Simulation summary

Formula	Space group	Case	Functional	Remark	Result
4H-carborundum	-	Sr incorporated on the Si sublattice (SrSi), Wyckoff 2a site, 4-fold coordinated by C, mean neighbour distance 1.88 Å	r2SCAN meta-GGA	-	distance from the Sr atom to its nearest neighbour, C (charge +2) 2.34 Å; displacement of the Sr atom from the lattice site (charge +2) 0.04 Å; distance from the Sr atom to its nearest neighbour, C (charge +1) 2.32 Å; displacement of the Sr atom from the lattice site (charge +1) 0.05 Å; distance from the Sr atom to its nearest neighbour, C (charge 0) 2.31 Å; displacement of the Sr atom from the lattice site (charge 0) 0.17 Å
cubic carbon (C)	Fd-3m	Sr at a substitutional site (SrC)	DD-RSH-CAM	this charge state isn't settled	distance from the Sr atom to its nearest neighbour, C (charge -1) 1.96 Å; displacement of the Sr atom from the lattice site (charge -1) 0.30 Å; distance from the Sr atom to its nearest neighbour, C (charge -2) 2.01 Å; displacement of the Sr atom from the lattice site (charge -2) 0.10 Å